Computed values

| crystal | symmetry | case | method | result |
|---|---|---|---|---|
| WReS2Se2 | R3m | - | PBE+D3(BJ) | volume 18.4 Å³/atom |
| trigonal Mg2SiO4 | P-3m1 | - | DFT-r2SCAN | electron effective mass 0.42 m_e |
| cubic Li-Zn compound Li3Zn | Fm-3m | - | PW91 | elastic constant C44 21.15 GPa; Poisson's ratio (Hill average) 0.334 |
| Hf2SnTiO8 | I-42m | - | DFT-r2SCAN | volume 10.8 Å³/atom |
| orthorhombic InBN2 | Pmn21 | - | DFT (LDA) | electron effective mass 0.36 m_e |
| monoclinic Al6AsP2Sb3 | Cm | - | DFT-PBE | lattice constant a 7.219 Å; lattice constant b 12.51 Å; lattice constant c 7.247 Å; density 3.573 g/cm³; mean distance to the nearest neighbour 2.483 Å; β of the conventional cell 109.4 ° |
| monoclinic Ge2O3 | P21/c | - | MACE-MPA-0 (machine-learned potential) | shear modulus (Hill average) 52.04 GPa; Young's modulus (Hill average) 132.5 GPa; Poisson's ratio (Hill average) 0.273; longitudinal speed of sound in a polycrystal 5.493 km/s; transverse speed of sound in a polycrystal 3.068 km/s; elastic Debye temperature 449.1 K |
| monoclinic Ge2SbPO | Cm | (100)-plane biaxial strain: -1.5% | PET-OMat-S (machine-learned potential) | volume 23.2 Å³/atom |
| Mo2SSe3 | P-6m2 | -1% biaxial strain in the (0001) plane | PBE+D3(BJ) | electron effective mass 0.62 m_e |
| trigonal Al4Se3S | P3m1 | (0001)-plane biaxial strain: +2.4% | DFT-HSE06 | theoretical smallest direct gap 2.424 eV |
| rhombohedral Zn2SeTe | R3m | (0001)-plane biaxial strain: -2% | DFT-PBEsol | energy relative to the unstrained cell 8.092 meV/atom; mean in-plane stress, positive in tension -2.439 GPa |
| monoclinic Cr2VTe4 (chromium vanadium telluride) | C2/m | (001)-plane biaxial strain: -2% | DFT (LDA) | magnetic moment 1.03 μB/atom |